Calculated properties

With r2SCAN+rVV10+SOC, we obtain for Sn3Si5 [R3m] (at 8 GPa) (remark: doubtful: the gap is so narrow that the bands may be crossed or inverted) a calculated smallest direct gap of 0.310 eV.

With HSE, we obtain for Ga2BiSbO8 [Cmmm] a calculated smallest direct gap of 1.844 eV.

Calculations on GaPSSe3 [P1] (+0.5% biaxial strain in the (001) plane) with GGA-PBEsol yield a calculated smallest direct gap of 1.804 eV.

Calculations on InGa6As5Sb2 [Imm2] (+2% biaxial strain in the (001) plane, other dimensions held) with HSE yield a calculated smallest direct gap of 0.292 eV.

Calculations on SnGeO4 [I-4m2] (-2.4% biaxial strain in the (001) plane, other dimensions held) with HSE yield a calculated smallest direct gap of 4.305 eV.

Calculations on ScNbS4 [P2/c] with optB88-vdW yield a calculated smallest direct gap of 0.569 eV.

Calculations on In3AlSb4 [I-42m] with B3LYP yield a calculated smallest direct gap of 1.066 eV.

With r2SCAN0, we obtain for AlBP2 [P-4m2] a calculated smallest direct gap of 2.151 eV.